DFT (r2SCAN) run on AlB2-type VB2 in P6/mmm, (11-22) surface finished: surface energy σ = 2.38 J/m^2
r2SCAN+rVV10 run on AgHg7In32Se24 in P1, (101) surface finished: surface energy σ = 0.44 J/m^2
DFT (r2SCAN) run on (105)-oriented Ba2Fe2OS2F2 surface in I4/mmm finished: surface energy σ = 0.57 J/m^2
DFT (r2SCAN) run on (111)-oriented CsYSe4 surface in P4/nbm finished: surface energy σ = 0.38 J/m^2
r2SCAN+rVV10 run on (110)-oriented Ga2BiAs surface in I-42d finished: surface energy σ = 0.64 J/m^2
DFT (r2SCAN) run on In2GeSe in I-42d, (001) surface finished: surface energy σ = 0.64 J/m^2
DFT-PBEsol run on (10-10)-oriented NdVGe3 surface in P63/mmc finished: surface energy σ = 1.12 J/m^2
r2SCAN+D4 run on (0001)-oriented Th2C surface in R-3m finished: surface energy σ = 0.86 J/m^2